{"compound": "low-density amorphous InGaZnO4 (5.53 g/cm³)", "system": "Ga atom (with a share of the trapped electrons; neighbours O at 1.86, 1.87 and 1.88 Å; nearest metal Ga at 2.40 Å; 2.53 Å from the defect) at an O vacancy holding one H (charge -1; as H on metal; the missing O was bonded to 1 In and 2 Ga; nearest metals Ga at 1.6 Å, In at 2.1 Å, Ga at 2.5 Å, Zn at 3.4 Å and In at 3.5 Å)", "method": "r²SCAN ΔSCF", "remark": "not checked against measurements; a learned potential made the glass; metals trap two of the electrons, and in HSE06 such forms are almost never as stable as charge +1; includes a lasting rearrangement of the glass; without the cell's charged background, about 0.2 eV higher per unit of positive charge", "core-electron binding energy shift ΔCEBE of Ga 2p from the Ga mean in the defect-free film [eV]": -0.66}
{"compound": "theta-Al2O3", "system": "interstitial Cu diffusion, path: the lowest for long-range travel along one line, charge +1", "method": "r²SCAN", "remark": "not checked against measurements", "E_mig [eV]": 0.07, "ΔV_m (> 0 if the migration barrier rises under compression) [Å^3]": -0.4, "biaxial strain sensitivity of the activation energy for migration, (001) plane, tension positive [meV/%]": 9, "strain sensitivity of the diffusion (migration) barrier, ∂E_m/∂ε, uniaxial stress along [100], tension positive [meV/%]": -2}
{"compound": "gas-phase dissociative electron attachment e⁻ + PMe2(OSiMe3) → PMe(OSiMe3) + CH3⁻", "method": "B2GP-PLYP-D3(BJ)//ωB97X-D3(BJ)", "remark": "not checked against measurements", "thermodynamic threshold energy at 0 K [eV]": 3.02}
{"compound": "gas-phase bond cleavage in SiF4⁻ yielding SiF3 + F⁻", "method": "ωB97M-V//ωB97X-D3(BJ)", "remark": "not checked against measurements; the ion is at best metastable", "D(0 K) [eV]": 3.32}
{"compound": "aqueous conversion of C4H4O4 (singlet, protonated at carboxyl O ×2) to C4H4O4 (singlet, closed by a hydrogen bond from an acidic OH to another of its oxygens, protonated at carboxyl O ×2)", "system": "ligand, in any protonation state: maleate", "method": "ωB97M-V/SMD//B3LYP-D4 with 12 explicit outer waters and a learned potential's vibrations", "remark": "not checked against measurements; unsure by about 10 kJ/mol", "standard Gibbs energy change at 25 °C [kJ mol⁻¹]": 19.0}
{"compound": "α-quartz SiO2", "space_group": "P3221", "system": "Zn on Si's site, net spin 2 μB at charge +2 and 1 μB at charge +1", "method": "HISS", "remark": "it has rearranged away from the named sites; the same atoms are lower as another defect; the spin is unsure; such values missed their lab check", "vertical emission energy for radiative capture of an electron by the defect in charge state +2 [eV]": 6.45, "optical ionization energy (vertical) for hole detrapping from charge +2 [eV]": 2.53}
{"compound": "Si0.5Ge0.5(100)-(2×1), with one H on each dimer atom versus amorphous SiO2 with 4.1 OH per nm²", "system": "initial uptake of tricarbonyl(trimethylenemethane)ruthenium after the inhibitor (dimethylamino)trimethylsilane (100 Pa; a full layer wherever it stays), p_precursor = 10 Pa", "method": "transition-state theory on ωB97M-V//r²SCAN+rVV10 (no better than guessing on published processes)", "remark": "r2SCAN+rVV10 missed its lab check on sticking probabilities; first steps on ideal surfaces, not a film's selectivity; one patch of a glass that a learned potential made; the limits are for a further step that takes 1 s or no time; the reference surface relaxed to a lower form; the slab has a lower form; this approach missed its lab check on selectivity; uptake on H-terminated SiGe is rough; uptake on SiO2 is rough", "low end of the range for log10 of the rate of uptake on H-capped SiGe normalised to that on SiO2 at 150 °C": 11.7, "low end of the range for log10 of the rate of uptake on H-capped SiGe normalised to that on SiO2 at 250 °C": 9.6, "upper bound on log10 of the uptake rate ratio of H-terminated SiGe to SiO2 at 150 °C": 13.5, "upper bound on log10 of the uptake rate ratio of H-terminated SiGe to SiO2 at 250 °C": 11.1}
{"compound": "first transition state (TS1) in the aqueous reaction of F⁻ with B(OH)2-NHSiH3 (SiBN model cluster, B-N scission)", "system": "3 further explicit waters, etchant at 1 mol/L, associative path; at this point: B-F forms", "method": "ωB97M-V/SMD//B3LYP-D4", "Wiberg bond order (WBO) of the boron–nitrogen bond to the leaving group": 0.92, "central B atomic charge (IAO) [e]": 0.86, "IAO partial charge of the leaving nitrogen atom [e]": -1.05, "WBI of the forming B–F bond": 0.30}